Computed values

DFT (r2SCAN) run on non-crystalline InGaZnO₄ formed by cooling at 3 kelvin per picosecond, O atom (bonded to 1 In and 2 Zn; 3.59 Å from the defect) at an O vacancy holding two H (charge 0; as two H on metals; the missing O was bonded to 3 Ga; nearest metals Ga at 1.6 Å, Ga at 2.1 Å, Ga at 2.8 Å, Ga at 2.9 Å and Zn at 3.3 Å) (remark: such values missed their lab check; a learned potential made the glass; includes a lasting rearrangement of the glass) finished: ¹⁷O quadrupole coupling C_Q (eQV_zz/h) = 4.08 MHz, asymmetry parameter of the nuclear quadrupole interaction = 0.39